Q: What does r2SCAN give for tetragonal Al2Se5 (I4/m)?
A: The formation enthalpy is -0.67 eV per atom.

Q: What does LAK give for WMo2 (P4/nmm) (remark: doubtful)?
A: The density of states within about 0.2 eV of the Fermi energy is 0.468 states/eV per atom.

Q: What does SCAN give for cubic PdIrYLa (F-43m)?
A: The volume per atom is 21.8 Å³/atom.

Task: estimate the optB88-vdW result for YLu2F3Br6 (C2/m) (+0.5% uniaxial strain along [001]).
Answer: volume per atom 27.6 Å³/atom